Simulation summary

Within DFT-PBEsol, cubic Cs$_{4}$Sn$_{3}$PbI$_{12}$ (space group Im-3m, no. 229) (remark: doubtful: the cell and its end members may not have kept one structure) is found to have a mixing energy relative to CsSnI$_{3}$ and CsPbI$_{3}$ in the Pm-3m structure of 0.631 meV/atom. Cs3Sn2PbI9 (space group P-3m1) was studied in SCAN (remark: doubtful: it includes the strain energy of another functional's geometry), where its mixing energy relative to CsSnI$_{3}$ and CsPbI$_{3}$ in the Pm-3m structure equals 1.017 meV/atom.